{"compound": "Ti₃AlO", "space_group": "Pm-3m, no. 221", "method": "r²SCAN", "energy of formation [eV/atom]": -1.30}